HSE gives interstitial Mg in monoclinic HfO2 (P21/c) (charge +2) a shortest Mg–O interatomic distance of 1.89 Å, a k_stretch(Mg–O) for the nearest O of 9.8 eV/Å², a separation of magnesium from its 2nd nearest neighbouring oxygen atom of 1.92 Å, a k_stretch(Mg–O) for the 2nd closest O atom to Mg of 7.9 eV/Å², a magnesium–oxygen separation for the 3rd to 4th closest neighbouring oxygen atoms of 2.00 Å and a Mg–O bond-stretching force constant k (3rd–4th closest O atoms) of 4.2 eV/Å².